DFT results

crystal  symmetry  theory  heat of formation [eV atom⁻¹]
Mg$_3$RuPd$_2$Sn$_3$  P-62m  PET-OMAD-S (machine-learned potential)  -0.49